First-principles data

GeH3BCl5AsSi in P2_1/m, No. 11, 1 GPa / evGW@r2SCAN / theoretical direct gap E_g,dir 5.361 eV
Pt3Fe5 in I4/mmm, No. 139, lattice fixed to that of Fe5Co3 / PBEsol / C44 150.5 GPa / largest local magnetic moment (spin contribution) 2.360 μ_B